## bixbyite In2O3 (Ia-3), Ga on In's site next to a vacancy of In, on the In site with 6 O neighbours at a mean 2.19 Å and the In site with 6 O neighbours at a mean 2.19 Å, net spin 3 μB at charge +2 and 2 μB at charge +1
DD-r²SCAN results
remark: the same atoms are lower as another defect; from an extrapolated curve; such barriers missed their lab check, and real ones can be far lower
classical barrier to electron trapping by the defect in charge state +2, from configuration-coordinate curves: 0.32 eV